DFT results

Calculations on tetragonal Ba2ZnN2(001) on a monoclinic arsenic triselenide (010) substrate with r2SCAN+rVV10 yield a work of separation W_sep of 0.74 J m-2, a minimum interfacial distance of 3.28 Å and an interfacial dipole shift of -2.41 eV.

With hybrid DFT (HSE06), we obtain for I-42d CdSnAs2(100) on I-42d CuAlTe2(001), fit 2 (remark: not checked against measurements) a valence band offset ΔE_v (positive if lower in the substrate) of -0.30 eV and a conduction band offset ΔE_c (positive if lower in the substrate) of -2.22 eV.